Calculated properties

## amorphous In-Ga oxide (In:Ga = 3:1), In atom (bonded to 5 O at 2.05 to 2.30 Å), defect-free, quenched sample 6
LAK on r2SCAN geometries results
remark: such values missed their lab check, which had only other elements; a learned potential made the glass; the sign means little, as η is near 1
quadrupole coupling constant C_Q of ¹¹⁵In: -266 MHz

## cubic zinc sulphide, sulfur-site phosphorus, spin-polarized, total moment 1 μB at charge state 0 and 0 μB at charge state -1
HSE results
remark: such values missed their lab check
FWHM at 0 K of the luminescence from electron capture by a centre of charge 0: 0.29 eV
0 K emission peak width (FWHM) for capture of a VBM hole by the -1 charge state: 0.21 eV

## AlInP2 (P-4m2, tetragonal), indium-site potassium
r²SCAN results
remark: the spin is unsure
no. of unpaired electrons for defect charge +1: 1
no. of unpaired electrons for defect charge -1: 1
no. of unpaired electrons for defect charge -2: 0.0
on-site magnetic moment of K in the +1 charge state, integrated over the PAW sphere: 0.02 μB
on-site magnetic moment of K in the -1 charge state, integrated over the PAW sphere: 0.04 μB

## amorphous oxide of In and Zn in the atomic ratio 5:1, O atom (neighbours In at 2.06 Å (which has 5 O), In at 2.10 Å (5 O), In at 2.18 Å (5 O)), pristine structure from quench run 2, 1 eV line broadening, absolute energy scale set by the measured peak of ZnO
LAK with a full core hole on r2SCAN geometries results
remark: not checked against measurements; a learned potential made the glass
O K-edge XAS peak cross-section (1st of 4 peaks): 0.85 Mb
O K-edge XAS peak cross-section (peak 2 of 4): 0.72 Mb
maximum cross-section of the 3rd of 4 peaks in the O K-edge absorption spectrum: 0.50 Mb
cross section at the 4th of 4 maxima in the O K-edge XANES: 0.43 Mb

## silicon-rich hydrogenated amorphous silicon nitride (SiN:H) with 13% H (modelled as Si52N56H16), one Ar atom, at one cell's lowest site, centred 2.11 Å from the nearest atom of the undisturbed glass, closest contact Ar to H 2.38 Å
PBE0-D3(BJ) on r2SCAN+rVV10 geometries results
remark: not checked against measurements; the glass is a bond-switching model
insertion energy (from the gas phase, negative when bound): 0.26 eV

## clean Ni(111) single-crystal surface, ordered monolayer of the carboxylic acid C9H18O2 (R-COOH → RCOO* + ½ H2, R = octyl), 5.5 molecules/nm², 2 per cell
BEEF-vdW on rev-vdW-DF2 geometries results
remark: this kind of calculation missed its lab check; such changes were mostly too negative
coating-induced work function change: -1.34 eV

## second transition state in the aqueous cleavage of the Si-Si bond of SiH(OSiH3)(SiH3)-SiH3 (a cluster model of silicon's native oxide) by water (helped by H3PO4), 3 further explicit waters, etchant at 1 mol/L, associative path; at this point: Si-Si breaks
B3LYP-D4/C-PCM results
silicon–silicon separation along the bond to the leaving group: 3.298 Å
imaginary frequency (absolute value): 82 cm⁻¹

## α-cristobalite SiO2(101) surface with 4.9 single silanol groups per nm², band of the O-H stretch of OH bonded to Ga and Si (one mode per cell) at the reacting site after the step Ga-O-H* + HfCl4 → Ga-O-HfCl3* + HCl (earlier: GaMe3 binds at O-H and loses Me as CH4, then H2O replaces the grafted group's Me with OH, releasing CH4 (twice)), computational cell 1.6 nm² in area
rev-vdW-DF2 results
remark: such values missed their lab check in r2SCAN+rVV10; the product may have lower forms
harmonic vibrational frequency: 3604 cm⁻¹